When Si on Y's site in cubic Y2O3 in Ia-3 (charge 0, spin 1/2, on the Y site with 6 O at a mean 2.28 Å, about C1 symmetry, nucleus: Y with 6 O at 2.22 to 2.75 Å, 3.9 Å from the atom with the most spin) is calculated with r2SCAN on HSE06 geometries (remark: hardly checked against measurements for such a metal; this charge is never the stable one; the orbital term is left out, and may be large; the isotropic part lacks core polarization), the isotropic HFCC of ⁸⁹Y is -67.2 MHz and the A_dip(⁸⁹Y) (A∥ = A_iso + 2A_dip) is -5.51 MHz.
When Be substituted at the Ta position in non-crystalline Ni50Ta50 (averaged over sites) is calculated with r2SCAN (remark: a learned potential made the glass), the magnetic moment of Be is 0 μB and the minimum interatomic distance to Be is 2.27 Å.
We ran PBE0-D3(BJ)/SMD//B3LYP-D4 on the aqueous cleavage of the Zn-O bond of Zn(OH)(H2O)2-OZn(OH)(H2O)2 (a cluster model of an oxide of In, Ga, Zn or Sn, such as IGZO or ITO) by HF2⁻ with NH4⁺ (pathway with the new ligand coordinating to the metal first, 3 additional explicit waters, preformed etchant complex at 1 mol/L) (remark: this method missed its lab check; the metal has fewer neighbors than in many solids, so may react far more easily than its film; the metal may hold too few waters; ωB97M-V's barriers on metals are below measured ones; forms with a further bridge, which can be much lower, were left out) and found that its largest free energy barrier at 25 °C measured from the reactants or any preceding on- or off-pathway minimum is 69.0 kJ/mol and its log10(k_Eyring/s⁻¹) per bond at 25 °C with 1 mol/L pre-associated etchant is 0.7.
We ran r2SCAN+rVV10 on the reaction O-H* + O-Al(OH)2* → (O)2Al(OH)* + H2O (condensation; following O-H* + AlMe3 → O-AlMe2* + CH4 and then O-AlMe2* + H2O → O-AlMe(OH)* + CH4 and then O-AlMe(OH)* + H2O → O-Al(OH)2* + CH4; the grafted Al is bonded to one O and one OH of the surface) on hydroxylated α-Al2O3(0001) surface with 15.3 nm⁻² of bridging OH (cell area 1.37 nm²) and found that its E_HOMO − E_vac of the slab after the reaction step with any gaseous product removed is -5.91 eV, its lowest unoccupied eigenvalue of the final-state slab (E_vac = 0, any gas-phase product removed) is -0.83 eV and its difference in surface-normal dipole per cell, reacted surface without any gaseous product minus the step's starting surface (positive towards the vacuum) is -0.17 e Å.